A 2D sheet of F₂NpO₂ in No. 166 (3 monolayers) was studied in rVV10+SOC, where its magnetic moment per atom equals 0.16 Bohr magnetons per atom. The (1 0 1) face of CaMnSb₂ (calcium manganese antimonide) in No. 129 (film 7.9 angstroms in thickness) was studied in r2SCAN (remark: not the ground state), where its magnetic moment per atom equals 0.81 Bohr magnetons per atom. Within HSE06+D3(BJ), NiF₅ (nickel fluoride) in No. 15 is found to have a magnetic moment per atom of 0.17 Bohr magnetons per atom. A thin (101̄1)-oriented layer of Co-Pt compound CoPt₄ (thickness ≈ 7 Å, indexed as {733} in the underlying cubic cell, Ir substituted for the outermost Pt) was studied in r2SCAN, where its magnetic moment per atom equals 0.73 Bohr magnetons per atom. Within vdW-DF-C09, Na2CrF4 in P21/c is found to have a magnetic moment per atom of 0.57 Bohr magnetons per atom. Within optPBE-vdW, the Co-Cu-Ag compound Co₇Cu₂Ag in No. 38 is found to have a magnetic moment per atom of 1.11 Bohr magnetons per atom. the Co-Ni-Cu-Pt compound Co₂Ni₄CuPt₃ in No. 5 was studied in r2SCAN, where its magnetic moment per atom equals 0.79 Bohr magnetons per atom. the Ta-Nb-Co-Ga compound Ta₃NbCo₈Ga₄ in No. 221 was studied in PBEsol, where its magnetic moment per atom equals 0.49 Bohr magnetons per atom. The (10-10) surface of Y2Co3Ge in P63/mmc (13.4 Å film) was studied in HSE06, where its magnetic moment per atom equals 0.56 Bohr magnetons per atom. Within PBEsol, a thin (001)-oriented layer of Ti₅Ru₆As (titanium ruthenium arsenide) (roughly 13 angstroms thick, using the ordered phase's crystallographic axes, outermost titanium atoms replaced by manganese) is found to have a magnetic moment per atom of 0.65 Bohr magnetons per atom. Within rev-vdW-DF2+SOC, Ti2MnFe in Fm-3m is found to have a magnetic moment per atom of 0.11 Bohr magnetons per atom. LaCo₂P₂ (lanthanum cobalt phosphide) in No. 129 was studied in HSE06, where its magnetic moment per atom equals 0.23 Bohr magnetons per atom. Experimentally, LaCo2P2 (tetragonal, I4/mmm) has a saturation moment per atom of 0.156 μB (magnetic measurement).